DFT results

## monoclinic HfO$_{2}$ [P2$_{1}$/c, no. 14], Mo substitutional on Hf, lowest-energy configuration for each charge state
DFT (r2SCAN) results
remark: not checked against measurements
V$_{rel}$ (q = -1, E$_{F}$ = VBM): 3.6 Å³
relaxation volume in charge state -1 with the Fermi level at the conduction band minimum: 2.8 Å³